DFT results

Calculations on RuMgF6 (R-3) with r2SCAN yield an average Bader volume of Mg of 4.5 Å^3, an average Bader volume of Ru of 10.4 Å^3 and an average Bader volume of F of 14.2 Å^3.
Calculations on Np2CmO6 (C2) with r²SCAN+U yield an average Bader volume of Np of 15.1 Å^3, an average Bader volume of Cm of 16.5 Å^3 and an average Bader volume of O of 12.4 Å^3.
With r2SCAN, we obtain for Ag5TeSe4 (P-1) an average Bader volume of Ag of 21.0 Å^3, an average Bader volume of Te of 25.1 Å^3 and an average Bader volume of Se of 26.8 Å^3.
With r2SCAN, we obtain for ZnCoMg (Imma) an average Bader volume of Mg of 6.1 Å^3, an average Bader volume of Co of 19.3 Å^3 and an average Bader volume of Zn of 17.9 Å^3.
With r2SCAN, we obtain for Al2CaS4 (Fddd) an average Bader volume of Ca of 14.3 Å^3, an average Bader volume of Al of 5.1 Å^3 and an average Bader volume of S of 32.0 Å^3.
With r²SCAN+rVV10, we obtain for rhombohedral Bi2Se3 (R-3m) an average Bader volume of Bi of 24.2 Å^3 and an average Bader volume of Se of 32.3 Å^3.
Calculations on In2Ba2As2P (C2/m) with r²SCAN+rVV10 yield an average Bader volume of Ba of 28.1 Å^3, an average Bader volume of In of 26.2 Å^3, an average Bader volume of As of 36.6 Å^3 and an average Bader volume of P of 32.6 Å^3.
With r2SCAN, we obtain for Y2CrS4 (Pca21) an average Bader volume of Y of 14.4 Å^3, an average Bader volume of Cr of 12.1 Å^3 and an average Bader volume of S of 27.1 Å^3.
Calculations on AuCaBa (Pbca) with r2SCAN yield an average Bader volume of Ba of 36.6 Å^3, an average Bader volume of Ca of 19.5 Å^3 and an average Bader volume of Au of 52.5 Å^3.
With r2SCAN, we obtain for EuAsO2Cl (P21/m) an average Bader volume of Eu of 19.2 Å^3, an average Bader volume of As of 17.6 Å^3, an average Bader volume of O of 14.0 Å^3 and an average Bader volume of Cl of 32.5 Å^3.
Calculations on GaCo2LaC (Cmcm) with r2SCAN yield an average Bader volume of La of 19.4 Å^3, an average Bader volume of Co of 13.8 Å^3, an average Bader volume of Ga of 16.3 Å^3 and an average Bader volume of C of 12.4 Å^3.
Calculations on ZrSrGe2O7 (C2) with r2SCAN yield an average Bader volume of Sr of 16.9 Å^3, an average Bader volume of Zr of 10.4 Å^3, an average Bader volume of Ge of 7.9 Å^3 and an average Bader volume of O of 15.8 Å^3.